Computed values

| crystal | symmetry | case | functional | remark | screening contribution to the Ge 2p binding-energy shift with respect to the pristine crystal [eV] |
|---|---|---|---|---|---|
| α-quartz germanium dioxide | P3121 | (V_Ge–H_i) defect complex, charge -3, atom: Ge with 5 O at 1.78 to 1.92 Å and 1 Ge at 2.69 Å, 1.9 Å from the defect | r2SCAN ΔSCF | such values missed their lab check | -0.09 |